Simulation summary

water-induced Si–Ge bond scission in aqueous SiH2(GeH3)-GeH3 (a molecular model of SiGe), no further explicit waters, etchant at 1 mol/L, direct path with no adduct by r2SCAN-D4/SMD//B3LYP-D4 (remark: this method missed its lab check; the change with temperature is unreliable; ωB97M-V's barriers for Ge and SiGe are far above those from measured etch rates) -> lg(k/s⁻¹) per bond from Eyring theory in pure H2O at 80 °C -11.5, lg(k/s⁻¹) per bond from Eyring theory in pure H2O at 160 °C -7.8
the aqueous oxidation of the Ge-Si bond of Ge(SiH3)2(OH)-SiH3 (a cluster model of SiGe) by peracetic acid with HF, 3 further explicit waters, etchant at 1 mol/L, its parts already together, one-step oxidation by LC-ωPBE-D3(BJ)/SMD//B3LYP-D4 (remark: this method missed its lab check; the change with temperature is unreliable; ωB97M-V's barriers for Ge and SiGe are far above those from measured etch rates) -> decadic logarithm of the Eyring–Polanyi rate per bond in s⁻¹ at 80 °C with the pre-formed etchant complex at 1 mol dm⁻³ -1.8
aqueous cleavage of the Si-O bond of Si(OSiH3)2(O⁻)-OSiH3 (a cluster model of SiO2 in an alkali) by water, 3 further explicit waters, in pure water, associative path by r2SCAN-D4/SMD//B3LYP-D4 (remark: this method missed its lab check; the change with temperature is unreliable) -> lg(k/s⁻¹) per bond from Eyring theory in pure H2O at 80 °C 2.3, lg(k/s⁻¹) per bond from Eyring theory in pure H2O at 160 °C 3.9
the aqueous oxidation of the In-P bond of In(OH)2(H2O)-PH2 (a cluster model of InP) by Br2, 3 further explicit waters, etchant at 1 mol/L, multistep oxidation by r2SCAN-D4/SMD//B3LYP-D4 (remark: this method missed its lab check; the change with temperature is unreliable; rough, as its top isn't a saddle; the metal has fewer neighbors than in many solids, so may react far more easily than its film; the metal may hold too few waters; ωB97M-V's barriers on metals are below measured ones) -> log10(k_Eyring/s⁻¹) per bond at 80 °C with 1 mol/L etchant 9.7
Ge–N bond breaking by HF(aq) aided by H3O⁺(aq) at an oxidized germanium nitride surface (cluster model: GeF3-NHGe(OH)3), 3 further explicit waters, etchant at 1 mol/L, its parts already together, associative path by r2SCAN-D4/SMD//B3LYP-D4 (remark: this method missed its lab check; the change with temperature is unreliable; rough, as its top isn't a saddle) -> decadic logarithm of the Eyring–Polanyi rate per bond in s⁻¹ at 80 °C with the pre-formed etchant complex at 1 mol dm⁻³ 5.9
aqueous cleavage of the Si-O bond of Si(OH)3-OH by water (helped by NH4⁺), 3 further explicit waters, etchant at 1 mol/L, associative path by r2SCAN-D4/SMD//B3LYP-D4 (remark: this method missed its lab check; the change with temperature is unreliable) -> log10(k_Eyring/s⁻¹) per bond at 80 °C with 1 mol/L etchant -0.2
Sc-O cleavage reaction in the wet etch of Sc silicate by aqueous OH⁻ (model cluster Sc(OH)2(H2O)-OSi(OH)3), 3 further explicit waters, etchant at 1 mol/L, hydrolysis by PBE0-D3(BJ)/SMD//B3LYP-D4 (remark: this method missed its lab check; the change with temperature is unreliable; the metal has fewer neighbors than in many solids, so may react far more easily than its film; the metal may hold too few waters; ωB97M-V's barriers on metals are below measured ones; forms with a further bridge, which can be much lower, were left out) -> log10(k_Eyring/s⁻¹) per bond at 80 °C with 1 mol/L etchant 6.5
the aqueous oxidation of the Ge-Ge bond of GeH(OH)2-GeH3 (a cluster model of germanium) by H2O2 with HF, 3 further explicit waters, etchant at 1 mol/L, its parts already together, multistep oxidation by r2SCAN-D4/SMD//B3LYP-D4 (remark: this method missed its lab check; the change with temperature is unreliable; ωB97M-V's barriers for Ge and SiGe are far above those from measured etch rates) -> decadic logarithm of the Eyring–Polanyi rate per bond in s⁻¹ at 80 °C with the pre-formed etchant complex at 1 mol dm⁻³ -2.5
reaction Si(CH3)3-NHSiH3 + HF + H3PO4 (aq, Si-N cleavage, SiCN cluster model), 3 further explicit waters, etchant at 1 mol/L, its parts already together, direct path with no adduct by PBE0-D3(BJ)/SMD//B3LYP-D4 (remark: this method missed its lab check; the change with temperature is unreliable; a lower path may exist; ωB97M-V's Si-N barriers are far below those from measured etch rates) -> decadic logarithm of the Eyring–Polanyi rate per bond in s⁻¹ at 80 °C with the pre-formed etchant complex at 1 mol dm⁻³ 5.9, decadic logarithm of the Eyring–Polanyi rate per bond in s⁻¹ at 160 °C with the pre-formed etchant complex at 1 mol dm⁻³ 5.3
breaking of the germanium-oxygen (Ge-O) bond of the GeO2 model cluster Ge(OH)3-OGe(OH)3 by ethanedioic acid in water, 3 further explicit waters, etchant at 1 mol/L, associative path by r2SCAN-D4/SMD//B3LYP-D4 (remark: this method missed its lab check; the change with temperature is unreliable) -> log10(k_Eyring/s⁻¹) per bond at 80 °C with 1 mol/L etchant 4.5
the aqueous cleavage of the Hf-N bond of HfF3-NH2 (a cluster model of the oxidised surface of a nitride of Hf) by OH⁻, 3 further explicit waters, etchant at 1 mol/L, hydrolysis by PBE0-D3(BJ)/SMD//B3LYP-D4 (remark: this method missed its lab check; the change with temperature is unreliable; the metal has fewer neighbors than in many solids, so may react far more easily than its film; the metal may hold too few waters; ωB97M-V's barriers on metals are below measured ones) -> log10(k_Eyring/s⁻¹) per bond at 80 °C with 1 mol/L etchant 4.5
the aqueous oxidation of the Si-C bond of Si(OH)2F-CH2SiH3 (a cluster model of SiC or SiCO) by HO2⁻, 3 further explicit waters, etchant at 1 mol/L, multistep oxidation by ωB97M-V/C-PCM//B3LYP-D4 (remark: this method missed its lab check; the change with temperature is unreliable; probably too high, as this functional overestimates saddles with a long O-O bond) -> log10(k_Eyring/s⁻¹) per bond at 80 °C with 1 mol/L etchant -6.5
Si–N bond cleavage in the silicon nitride cluster model Si(OH)2F-NHSiH3 by HF with HCl in aqueous solution, 3 further explicit waters, etchant at 1 mol/L, its parts already together, associative path by r2SCAN-D4/SMD//B3LYP-D4 (remark: this method missed its lab check; the change with temperature is unreliable; ωB97M-V's Si-N barriers are far below those from measured etch rates) -> decadic logarithm of the Eyring–Polanyi rate per bond in s⁻¹ at 80 °C with the pre-formed etchant complex at 1 mol dm⁻³ 7.0
aqueous-phase scission of the scandium–nitrogen bond in ScCl2(H2O)-NHSc(OH)2(H2O) (a molecular model for ScN) by H3PO4, 3 further explicit waters, etchant at 1 mol/L, a path on which the metal first binds the new group by PBE0-D3(BJ)/SMD//B3LYP-D4 (remark: this method missed its lab check; the change with temperature is unreliable; rough, as its top isn't a saddle; the metal has fewer neighbors than in many solids, so may react far more easily than its film; the metal may hold too few waters; ωB97M-V's barriers on metals are below measured ones; forms with a further bridge, which can be much lower, were left out) -> log10(k_Eyring/s⁻¹) per bond at 80 °C with 1 mol/L etchant 2.0, log10(k_Eyring/s⁻¹) per bond at 160 °C with 1 mol/L etchant 4.0
aqueous-phase scission of the germanium–oxygen bond in GeH2(SiH3)-OH (a molecular model for SiGe) by HF, 3 further explicit waters, etchant at 1 mol/L, associative path by DLPNO-CCSD(T)/CBS//B3LYP-D4 plus ωB97M-V/SMD solvation (remark: this method missed its lab check; the change with temperature is unreliable) -> log10(k_Eyring/s⁻¹) per bond at 80 °C with 1 mol/L etchant -0.7
the aqueous cleavage of the Ge-Ge bond of GeH(GeH3)(OH)-GeH3 (a cluster model of germanium) by F⁻ with NH4⁺, 3 further explicit waters, etchant at 1 mol/L, its parts already together, direct path with no adduct by LC-ωPBE-D3(BJ)/SMD//B3LYP-D4 (remark: this method missed its lab check; the change with temperature is unreliable; ωB97M-V's barriers for Ge and SiGe are far above those from measured etch rates) -> decadic logarithm of the Eyring–Polanyi rate per bond in s⁻¹ at 80 °C with the pre-formed etchant complex at 1 mol dm⁻³ -8.7